Computed values

DFT-PBEsol predicts that TaZrMo2P4 (Amm2) has a resistivity at 300 K of 29.4 μΩ cm.

GAM predicts that Sc3CoAl3Ga2 (P-62m) has a density of states within about 0.2 eV of the Fermi level of 0.452 states/eV per atom.

DFT (LDA) predicts that trigonal TiMoS2Te2 (P3m1) has a calculated band gap of 0.00 eV.

rev-vdW-DF2 gives Rh2PdAuNi4Ge4 (I4mm) a density of states within about 0.4 eV of the Fermi level of 0.322 states/eV per atom.

DFT-PBEsol predicts that WSi (P213) has a density of states within about 0.2 eV of the Fermi level of 0.574 states/eV per atom, a shear modulus (Hill average) of 144.8 GPa, a Young's modulus (Hill average) of 364.4 GPa, an elastic constant C11 of 447.6 GPa, an elastic constant C12 of 153.6 GPa and an elastic constant C44 of 143.3 GPa.

r²SCAN+D3(BJ) predicts that trigonal KScSe2 (P-3m1) has a lowest optical phonon at the zone centre (negative if imaginary) of 99.29 cm⁻¹, a mean electronic relative permittivity of 5.774, a long-wavelength refractive index (mean over directions) of 2.403 and a birefringence (extraordinary less ordinary index) of -0.434.

DFT-PBEsol gives orthorhombic BeZn4Se3Te2 (Imm2) (uniaxial strain ∥ [010]: -1%) (remark: without LO-TO splitting) a top optical phonon of 486 cm⁻¹.

DFT-r2SCAN gives trigonal Cd2Mn2SeTe3 (P3m1) (remark: not the ground state; without LO-TO splitting) a top optical phonon of 200 cm⁻¹.